Simulation summary

Task: estimate the r2SCAN with HSE06 band edges result for a Na interstitial in α-NbO2 (under the most favourable growth conditions for the dopant, Δμ_Na = -1.94 eV relative to the elemental phase) (remark: a lower state may be missing; not checked against measurements).
Answer: formation energy in the +1 charge state with the Fermi level at the valence band maximum 2.25 eV and defect formation enthalpy with the Fermi energy at midgap 3.00 eV

Task: estimate the r2SCAN+rVV10 with HSE06 band edges result for K replacing Mo in 2H-MoSe2 (space group P63/mmc) (best-case growth conditions for incorporation, μ_K = -2.33 eV and μ_Mo = -2.17 eV with the elemental standard states as zero) (remark: not converged with the cell's size; not checked against measurements).
Answer: formation energy in the +1 charge state with the Fermi level at the valence band maximum 6.45 eV

Q: What does r2SCAN with HSE06 band edges give for Nb replacing Al in GaAl7N8 (gallium aluminum nitride) (space group Cm) (ordered alloy, 4-fold N-coordinated 4b site, mean host bond length 1.89 Å, optimal growth conditions for incorporation on this site, μ(Nb) = -1.36 eV and μ(Al) = -1.97 eV with respect to the elements) (remark: not checked against measurements)?
A: The formation energy in the +2 charge state with the Fermi level at the valence band maximum is -2.96 eV, the formation energy in the +1 charge state with the Fermi level at the valence band maximum is -0.10 eV, the formation energy in the 0 charge state with the Fermi level at the valence band maximum is 3.51 eV, the formation energy in the -1 charge state with the Fermi level at the valence band maximum is 8.69 eV and the defect formation enthalpy with the Fermi energy at midgap is 2.27 eV.

Task: estimate the r2SCAN+rVV10 with HSE06 band edges result for Sc on Al's site in AlSb (space group F-43m) (in the growth that favours it most, with chemical potentials relative to the elements of -2.27 eV for Sc and -0.48 eV for Al) (remark: not checked against measurements).
Answer: formation energy in the 0 charge state with the Fermi level at the valence band maximum 1.51 eV, formation energy in the -1 charge state with the Fermi level at the valence band maximum 3.34 eV and defect formation enthalpy with the Fermi energy at midgap 1.51 eV

Task: estimate the r2SCAN+rVV10 with HSE06 band edges result for Mg replacing Sb in stibnite Sb2S3 (4c site, 6 S neighbors, mean distance 2.84 Å, chemical potentials giving the lowest formation energy: Δμ(Mg) = -3.38 eV, Δμ(Sb) = -0.77 eV (elemental references)) (remark: not checked against measurements).
Answer: formation energy in the +1 charge state with the Fermi level at the valence band maximum 0.43 eV, formation energy in the -1 charge state with the Fermi level at the valence band maximum 1.42 eV and defect formation enthalpy with the Fermi energy at midgap 0.51 eV

Q: What does r2SCAN with HSE06 band edges give for Sb replacing Al in InAl3P4 (indium aluminum phosphide) (space group P-43m) (ordered alloy, under the most favorable growth conditions for the defect, Δμ_Sb = 0 eV and Δμ_Al = -1.49 eV relative to the elemental phases) (remark: the defect may not keep this charge in a larger cell; not checked against measurements)?
A: The formation energy in the -2 charge state with the Fermi level at the valence band maximum is 7.08 eV.

Q: What does r2SCAN with HSE06 band edges + a hydrogenic model with r2SCAN's band mass give for Sn replacing Al in GaAl3P4 (gallium aluminum phosphide) (space group P-43m) (ordered alloy, under the most favorable growth conditions for the defect, Δμ_Sn = 0 eV and Δμ_Al = -1.39 eV relative to the elemental phases) (remark: not checked against measurements)?
A: The formation energy in the 0 charge state with the Fermi level at the valence band maximum is 1.06 eV.

Q: What does r2SCAN+rVV10 with HSE06 band edges give for Br replacing S in rhombohedral MoS2 (site 3a, first shell 3 × Mo at 2.40 Å on average, in the dopant's best-case growth limit, with Br at -1.3 eV and S at -1.49 eV versus their elemental reference phases) (remark: not checked against measurements)?
A: The formation energy in the +1 charge state with the Fermi level at the valence band maximum is 0.61 eV, the formation energy in the 0 charge state with the Fermi level at the valence band maximum is 1.59 eV, the formation energy in the -1 charge state with the Fermi level at the valence band maximum is 2.96 eV and the defect formation enthalpy with the Fermi energy at midgap is 1.33 eV.

Task: estimate the r2SCAN with HSE06 band edges + a hydrogenic model with r2SCAN's band mass result for Br replacing O in tausonite (TiSrO3) (best-case growth conditions for incorporation, μ_Br = -2.48 eV and μ_O = -4.68 eV with the elemental standard states as zero) (remark: not converged with the cell's size; not checked against measurements).
Answer: formation energy in the 0 charge state with the Fermi level at the valence band maximum 3.70 eV

Q: What does r2SCAN+rVV10 with HSE06 band edges + a hydrogenic model with r2SCAN's band mass give for Se replacing As in Al4Sb3As (space group P-43m) (ordered alloy, under the most favorable growth conditions for the defect, Δμ_Se = -1.65 eV and Δμ_As = -1.22 eV relative to the elemental phases) (remark: not checked against measurements)?
A: The formation energy in the 0 charge state with the Fermi level at the valence band maximum is 0.99 eV.

Q: What does HSE06 give for Bi on Al's site in Al7BN8 (space group Cm) (an ordered alloy, on the 4b site with 4 N neighbours at a mean 1.88 Å, with the pure elements as reservoirs) (remark: not checked against measurements)?
A: The formation energy in the -2 charge state with the Fermi level at the valence band maximum is 16.11 eV.

Task: estimate the r2SCAN with HSE06 band edges result for P replacing Al in luzonite-type AlGa3As4 (ordered alloy, under the most favorable growth conditions for the defect, Δμ_P = -0.24 eV and Δμ_Al = -1.25 eV relative to the elemental phases) (remark: not checked against measurements).
Answer: formation energy in the +2 charge state with the Fermi level at the valence band maximum 0.50 eV, formation energy in the +1 charge state with the Fermi level at the valence band maximum 1.22 eV, formation energy in the 0 charge state with the Fermi level at the valence band maximum 2.25 eV, formation energy in the -1 charge state with the Fermi level at the valence band maximum 3.91 eV and defect formation enthalpy with the Fermi energy at midgap 2.06 eV

Q: What does r2SCAN+rVV10 with HSE06 band edges give for Pb on Zn's site in ZnTe (space group F-43m) (in the growth that favours it most, with chemical potentials relative to the elements of -0.97 eV for Pb and -1.07 eV for Zn) (remark: not checked against measurements)?
A: The formation energy in the +2 charge state with the Fermi level at the valence band maximum is 0.72 eV, the formation energy in the +1 charge state with the Fermi level at the valence band maximum is 0.82 eV, the formation energy in the 0 charge state with the Fermi level at the valence band maximum is 1.50 eV, the formation energy in the -1 charge state with the Fermi level at the valence band maximum is 4.04 eV, the formation energy in the -2 charge state with the Fermi level at the valence band maximum is 6.48 eV and the defect formation enthalpy with the Fermi energy at midgap is 1.50 eV.

Q: What does HSE06 give for W replacing Si in zircon-type HfSiO4 (μi = μi(pure element) for every species) (remark: a hybrid suits this metal reservoir poorly; not checked against measurements)?
A: The formation energy in the -4 charge state with the Fermi level at the valence band maximum is 30.61 eV.

Task: estimate the r2SCAN+rVV10 with HSE06 band edges + a hydrogenic model with r2SCAN's band mass result for interstitial Zn in rhombohedral Bi2Te3 (space group R-3m) (in the growth that favours it most, with chemical potentials relative to the elements of -0.62 eV for Zn) (remark: a lower state may be missing; not checked against measurements).
Answer: formation energy in the +1 charge state with the Fermi level at the valence band maximum 0.64 eV and formation energy in the 0 charge state with the Fermi level at the valence band maximum 1.48 eV

Task: estimate the r2SCAN with HSE06 band edges result for Fe replacing Y in trigonal YOF (best-case growth conditions for incorporation, μ_Fe = -2.62 eV and μ_Y = -8.27 eV with the elemental standard states as zero) (remark: not checked against measurements).
Answer: formation energy in the +3 charge state with the Fermi level at the valence band maximum -1.47 eV, formation energy in the +2 charge state with the Fermi level at the valence band maximum -1.04 eV, formation energy in the +1 charge state with the Fermi level at the valence band maximum -0.04 eV, formation energy in the 0 charge state with the Fermi level at the valence band maximum 1.12 eV, formation energy in the -1 charge state with the Fermi level at the valence band maximum 5.07 eV and formation energy in the -2 charge state with the Fermi level at the valence band maximum 10.69 eV

Q: What does r2SCAN with HSE06 band edges give for La replacing Al in Ga7AlAs8 (gallium aluminum arsenide) (space group F-43m) (ordered alloy, under the most favorable growth conditions for the defect, Δμ_La = -2.77 eV and Δμ_Al = -0.37 eV relative to the elemental phases) (remark: not converged with the cell's size; the defect may not keep this charge in a larger cell; not checked against measurements)?
A: The formation energy in the +1 charge state with the Fermi level at the valence band maximum is 3.04 eV.

Q: What does r2SCAN+rVV10 with HSE06 band edges give for vanadium replacing Ge in orthorhombic GeSe (best-case growth conditions for incorporation, μ_V = -1.89 eV and μ_Ge = 0 eV with the elemental standard states as zero) (remark: the defect may not keep this charge in a larger cell; not checked against measurements)?
A: The formation energy in the +2 charge state with the Fermi level at the valence band maximum is 1.74 eV, the formation energy in the +1 charge state with the Fermi level at the valence band maximum is 1.38 eV and the formation energy in the -3 charge state with the Fermi level at the valence band maximum is 5.99 eV.

Task: estimate the r2SCAN with HSE06 band edges result for In replacing Zn in sphalerite (ZnS) (best-case growth conditions for incorporation, μ_In = 0 eV and μ_Zn = -0.56 eV with the elemental standard states as zero) (remark: not checked against measurements).
Answer: formation energy in the +1 charge state with the Fermi level at the valence band maximum -1.49 eV, formation energy in the -1 charge state with the Fermi level at the valence band maximum 4.84 eV and defect formation enthalpy with the Fermi energy at midgap 0.20 eV

Q: What does r2SCAN with HSE06 band edges give for Ag replacing Zr in HfZrO4 (hafnium zirconium oxide) (space group P-1) (ordered alloy, under the most favorable growth conditions for the defect, Δμ_Ag = 0 eV and Δμ_Zr = -9.04 eV relative to the elemental phases) (remark: not checked against measurements)?
A: The formation energy in the +1 charge state with the Fermi level at the valence band maximum is 3.01 eV, the formation energy in the 0 charge state with the Fermi level at the valence band maximum is 4.25 eV, the formation energy in the -1 charge state with the Fermi level at the valence band maximum is 5.36 eV, the formation energy in the -2 charge state with the Fermi level at the valence band maximum is 7.60 eV, the formation energy in the -3 charge state with the Fermi level at the valence band maximum is 10.61 eV and the defect formation enthalpy with the Fermi energy at midgap is 2.22 eV.

Q: What does r2SCAN with HSE06 band edges give for an Au interstitial in wurtzite BeO (under the most favourable growth conditions for the dopant, Δμ_Au = 0 eV relative to the elemental phase) (remark: a lower state may be missing; not checked against measurements)?
A: The formation energy in the +1 charge state with the Fermi level at the valence band maximum is 7.67 eV, the formation energy in the 0 charge state with the Fermi level at the valence band maximum is 13.64 eV and the defect formation enthalpy with the Fermi energy at midgap is 12.46 eV.

Task: estimate the r2SCAN with HSE06 band edges result for Gd replacing Al in InAlP2 (indium aluminum phosphide) (space group P-4m2) (best-case growth conditions for incorporation, μ_Gd = -3.63 eV and μ_Al = -1.43 eV with the elemental standard states as zero) (remark: not converged with the cell's size; the defect may not keep this charge in a larger cell; the guest's 4f shell is frozen; not checked against measurements).
Answer: formation energy in the +1 charge state with the Fermi level at the valence band maximum 2.22 eV

Q: What does r2SCAN+rVV10 with HSE06 band edges + a hydrogenic model with r2SCAN's band mass give for Y replacing Zn in MgZnSe2 (magnesium zinc selenide) (space group P-4m2) (ordered alloy, under the most favorable growth conditions for the defect, Δμ_Y = -3 eV and Δμ_Zn = 0 eV relative to the elemental phases) (remark: not checked against measurements)?
A: The formation energy in the 0 charge state with the Fermi level at the valence band maximum is 2.22 eV.

Q: What does HSE06 give for Ni replacing Li in ferroelectric TaLiO3 (μi = μi(pure element) for every species) (remark: a hybrid suits this metal reservoir poorly; not checked against measurements)?
A: The formation energy in the -1 charge state with the Fermi level at the valence band maximum is 8.57 eV.

Task: estimate the r2SCAN with HSE06 band edges result for F replacing O in orthorhombic ZrPbO3 (4g site, 2 × Zr + 1 × Pb at avg. 2.21 Å, most favorable growth limit for this defect, Δμ(F) = -3.87 eV, Δμ(O) = -2.49 eV vs. the elements) (remark: not checked against measurements).
Answer: formation energy in the +1 charge state with the Fermi level at the valence band maximum -1.83 eV, formation energy in the -1 charge state with the Fermi level at the valence band maximum 5.28 eV and defect formation enthalpy with the Fermi energy at midgap 0.10 eV

Task: estimate the HSE06 result for Mo replacing Mg in MgZnO2 (magnesium zinc oxide) (space group Pmc21) (ordered structure, atoms exchanged with the bulk elements) (remark: a hybrid suits this metal reservoir poorly; not checked against measurements).
Answer: formation energy in the 0 charge state with the Fermi level at the valence band maximum 5.94 eV

Task: estimate the r2SCAN+rVV10 with HSE06 band edges result for P replacing Mg in Mg3CdTe4 (magnesium cadmium telluride) (space group P-43m) (ordered alloy, under the most favorable growth conditions for the defect, Δμ_P = -0.01 eV and Δμ_Mg = -1.96 eV relative to the elemental phases) (remark: not checked against measurements).
Answer: formation energy in the +2 charge state with the Fermi level at the valence band maximum 0.51 eV, formation energy in the +1 charge state with the Fermi level at the valence band maximum 0.78 eV, formation energy in the 0 charge state with the Fermi level at the valence band maximum 2.34 eV, formation energy in the -1 charge state with the Fermi level at the valence band maximum 4.34 eV, formation energy in the -2 charge state with the Fermi level at the valence band maximum 6.80 eV and formation energy in the -3 charge state with the Fermi level at the valence band maximum 9.63 eV

Task: estimate the r2SCAN with HSE06 band edges result for Sr replacing Sc in C-type Sc2O3 (site 8a, first shell 6 × O at 2.12 Å on average, in the dopant's best-case growth limit, with Sr at -5.11 eV and Sc at -8.01 eV versus their elemental reference phases) (remark: a lower state may be missing; not checked against measurements).
Answer: formation energy in the -1 charge state with the Fermi level at the valence band maximum 3.60 eV and defect formation enthalpy with the Fermi energy at midgap 0.76 eV

Q: What does r2SCAN with HSE06 band edges give for K replacing Al in YAl3N4 (yttrium aluminum nitride) (space group Cm) (ordered alloy, substitution at a 2a site surrounded by 4 nitrogen atoms on average 1.95 Å away, grown to best favour this substitution, with potassium and aluminum chemical potentials of 0 and -2.23 eV referenced to the pure elements) (remark: a lower state may be missing; the host itself is unstable; the chemical potentials are unsure; not checked against measurements)?
A: The formation energy in the 0 charge state with the Fermi level at the valence band maximum is 4.74 eV.

Task: estimate the r2SCAN with HSE06 band edges result for Mn on Si's site in ZrSiO4 (space group I41/amd) (in the growth that favours it most, with chemical potentials relative to the elements of -4 eV for Mn and -7.11 eV for Si) (remark: not checked against measurements).
Answer: formation energy in the +2 charge state with the Fermi level at the valence band maximum -1.58 eV, formation energy in the +1 charge state with the Fermi level at the valence band maximum -0.85 eV, formation energy in the 0 charge state with the Fermi level at the valence band maximum 1.43 eV, formation energy in the -1 charge state with the Fermi level at the valence band maximum 4.77 eV, formation energy in the -2 charge state with the Fermi level at the valence band maximum 9.37 eV and defect formation enthalpy with the Fermi energy at midgap 1.43 eV

Q: What does r2SCAN with HSE06 band edges give for Rh replacing Al in Ga3AlP4 (gallium aluminum phosphide) (space group P-43m) (ordered alloy, under the most favorable growth conditions for the defect, Δμ_Rh = -1.3 eV and Δμ_Al = -1.03 eV relative to the elemental phases) (remark: a lower state may be missing; not checked against measurements)?
A: The formation energy in the +1 charge state with the Fermi level at the valence band maximum is 1.68 eV and the formation energy in the 0 charge state with the Fermi level at the valence band maximum is 2.69 eV.

Task: estimate the r2SCAN with HSE06 band edges result for Nb on Ca's site in CaF2 (space group Fm-3m) (in the growth that favours it most, with chemical potentials relative to the elements of 0 eV for Nb and -4.25 eV for Ca) (remark: not checked against measurements).
Answer: formation energy in the +2 charge state with the Fermi level at the valence band maximum -9.77 eV, formation energy in the +1 charge state with the Fermi level at the valence band maximum -5.34 eV, formation energy in the 0 charge state with the Fermi level at the valence band maximum 2.72 eV, formation energy in the -1 charge state with the Fermi level at the valence band maximum 11.74 eV and defect formation enthalpy with the Fermi energy at midgap -0.62 eV